CsSbTe2 (R-3m) by PBEsol -> volume 38.0 Å³/atom
GaAl2P3 (I-4m2), +1% biaxial strain in the (001) plane by MS-B86bl -> volume 21.0 Å³/atom
NbPt (Pmma) by PBEsol -> volume 15.9 Å³/atom
Li3PSSe3 (Cm) by HSE06 -> volume 22.1 Å³/atom